First-principles data

Formula; Space group; System; Theory; Remark; Binding energy E_b (positive values indicate an attractive interaction) [eV]
Cu; Fm-3m; Ni-B pair (Ni on Cu's site and interstitial B), 108-site supercell, 1.84 Å apart, sharing 4 host neighbours, B beside 5 Cu; RPBE on rescaled r2SCAN geometries; "not checked against measurements; the lone B has another site of nearly the same energy"; 0.441